DFT results

Compound; System; Method; Sn(central)–O(leaving) Wiberg index; IAO-derived charge of the tin center [e]; IAO charge on the leaving O [e]; Bond order (Wiberg) of the nascent Sn–F bond
first transition state (TS1) in the aqueous reaction of F⁻ with Sn(OH)-OSnOH (SnO model cluster, Sn-O scission); "3 further explicit waters, etchant at 1 mol/L, a path on which the metal first binds the new group; at this point: Sn-F forms"; ωB97M-V/SMD//B3LYP-D4; 0.47; 1.07; -0.87; 0.08